{"formula": "sapphire (aluminium oxide)", "case": "Cuᵢ-La(Al) associate, charge +3, spin 1, about C1 symmetry, nucleus: O with 1 Cu at 1.87 Å, 3 Al at 1.89 to 2.11 Å and 1 La at 2.53 Å, 1.87 Å from the atom with the most spin", "xc": "HSE06", "¹⁷O isotropic hyperfine coupling constant [MHz]": -18.7, "anisotropic ¹⁷O hyperfine coupling constant b (A∥ = a + 2b) [MHz]": -17.5, "¹⁷O NQCC [MHz]": -3.92, "asymmetry parameter of the electric-field-gradient (EFG) tensor": 0.63, "∫(ρ↑ − ρ↓) dV over the atom's Voronoi cell [electrons]": 0.190, "net s-electron spin within the atom's projector augmented-wave sphere [electrons]": 0.006}